Calculated properties

At the r2SCAN+rVV10 level, a shorted capacitor of wurtzite GaN (0001) between Si-ended NiSi2(111) electrodes (8 cation planes thick, fluorite-type NiSi2 strained to fit the film, abrupt single-domain model, at the interface that the polarization points away from) (remark: not checked against measurements) shows a number of contacts per unit area between film Ga and electrode Si atoms of 2.9 per nm², a shortest Ga(film)–Si(electrode) distance of 2.79 angstrom and an average Ga(film)–Si(electrode) bond length of 2.79 angstrom.